Within hybrid DFT (HSE06), Cu15IrAl16O32 in R-3m is found to have a calculated largest Eg near the Fermi energy of 1.893 eV, a calculated energy gap between occupied and unoccupied states of 0.735 eV and a max. atomic spin moment ms of 1.246 μ_B.